First-principles data

Calculations on a (001) surface slab of Fe₅Ni₆Ge (thickness t ≈ 10 Å (ordered-cell indices), Co substitution at the outermost Fe sites) with LDA yield an E_vac − EF of 4.74 eV.